Calculated properties

According to MACE-MPA-0 (machine-learned potential), Ni₄MnSi₅Ge (Cm) has a shear modulus (Hill average) of 50.76 GPa, a Young's modulus (Hill average) of 135.0 GPa, a highest zone-centre vibration of the computed cell of 439.1 cm⁻¹, an energy of mixing from MnNi4Ge6 and MnNi4Si6 in the I-42m structure of 4.247 meV/atom, a Poisson's ratio (Hill average) of 0.330 and a longitudinal speed of sound in a polycrystal of 6.029 km/s.
At the PET-OMat-S (machine-learned potential) level, CdPbSe₂ (P6₃mc) shows a shear modulus (Hill average) of 6.73 GPa, a Young's modulus (Hill average) of 18.80 GPa, an elastic constant C11 of 42.44 GPa, an elastic constant C12 of 29.01 GPa, an elastic constant C13 of 17.14 GPa and an elastic constant C33 of 60.17 GPa.
According to MACE-MPA-0 (machine-learned potential), Ir₂Ti₂Mg (P4/mbm) has a shear modulus (Hill average) of 41.50 GPa, a Young's modulus (Hill average) of 113.4 GPa, an elastic constant C11 of 173.9 GPa, an elastic constant C12 of 149.4 GPa, an elastic constant C13 of 89.16 GPa and an elastic constant C33 of 273.7 GPa.
According to PET-OMat-S (machine-learned potential), InAlGa₁₀Sb₈As₄ (P1) has a shear modulus (Hill average) of 29.29 GPa, a Young's modulus (Hill average) of 72.78 GPa, a highest zone-centre vibration of the computed cell of 326.6 cm⁻¹, an energy of mixing from Ga5AlSb4As2 and Ga5InSb4As2 in the Cm structure of -0.116 meV/atom, a Poisson's ratio (Hill average) of 0.243 and a Vickers hardness (empirical estimate) of 4.422 GPa.
According to SevenNet-l3i5 (machine-learned potential), Ru₂SrBaTe₂O₁₂ (C2) has a shear modulus (Hill average) of 31.19 GPa, a Young's modulus (Hill average) of 83.24 GPa, a highest zone-centre vibration of the computed cell of 613.9 cm⁻¹, an energy of mixing from SrRuTeO6 and BaRuTeO6 in the P312 structure of 6.053 meV/atom, a Poisson's ratio (Hill average) of 0.334 and a longitudinal speed of sound in a polycrystal of 4.878 km/s.
At the MACE-MPA-0 (machine-learned potential) level, In₃P₂As (Cc) shows a shear modulus (Hill average) of 26.22 GPa, a Young's modulus (Hill average) of 69.21 GPa, a Poisson's ratio (Hill average) of 0.320, a Vickers hardness (empirical estimate) of 3.959 GPa, a longitudinal speed of sound in a polycrystal of 4.526 km/s and a transverse speed of sound in a polycrystal of 2.329 km/s.
At the vdW-DF-C09 level, CdNa₂Cl₄ (Cmmm) shows a shear modulus (Hill average) of 12.11 GPa, a Young's modulus (Hill average) of 30.18 GPa, a Poisson's ratio (Hill average) of 0.246, a longitudinal speed of sound in a polycrystal of 3.514 km/s, a transverse speed of sound in a polycrystal of 2.039 km/s and an elastic Debye temperature of 232.1 K.
At the GGA-PBEsol level, In₅P₂As₂Sb (Cm) shows a shear modulus (Hill average) of 27.09 GPa, a Young's modulus (Hill average) of 70.01 GPa, a Poisson's ratio (Hill average) of 0.292, a Vickers hardness (empirical estimate) of 4.090 GPa, a longitudinal speed of sound in a polycrystal of 4.153 km/s and a transverse speed of sound in a polycrystal of 2.250 km/s.
According to PET-OMAD-S (machine-learned potential), AlGa₂Hf₂ (Fdd2) has a shear modulus (Hill average) of 63.27 GPa, a Young's modulus (Hill average) of 159.8 GPa, a Poisson's ratio (Hill average) of 0.263, a longitudinal speed of sound in a polycrystal of 4.417 km/s, a transverse speed of sound in a polycrystal of 2.506 km/s and an elastic Debye temperature of 321.0 K.
At the MACE-MPA-0 (machine-learned potential) level, Pd₁₈Ta₂CdMg₃ (I4mm) shows a shear modulus (Hill average) of 58.97 GPa, a Young's modulus (Hill average) of 155.3 GPa, a highest zone-centre vibration of the computed cell of 242.6 cm⁻¹, an energy of mixing from Mg2TaPd9 and Cd2TaPd9 in the P4/mmm structure of 0.688 meV/atom, a Poisson's ratio (Hill average) of 0.317 and a longitudinal speed of sound in a polycrystal of 4.529 km/s.
At the r²SCAN level, CaLiNaBr₄ (Cm) shows a shear modulus (Hill average) of 7.28 GPa, a Young's modulus (Hill average) of 18.92 GPa, an energy of mixing from Li2CaBr4 and Na2CaBr4 in the C2/m structure of 10.89 meV/atom, a Poisson's ratio (Hill average) of 0.299, a longitudinal speed of sound in a polycrystal of 2.822 km/s and a transverse speed of sound in a polycrystal of 1.512 km/s.
According to PET-OMat-S (machine-learned potential), Ni₅O₈ (C2/m) (remark: not the ground state) has a shear modulus (Hill average) of 72.62 GPa, a Young's modulus (Hill average) of 179.4 GPa, a Poisson's ratio (Hill average) of 0.235, a longitudinal speed of sound in a polycrystal of 6.175 km/s, a transverse speed of sound in a polycrystal of 3.635 km/s and an elastic Debye temperature of 560.5 K.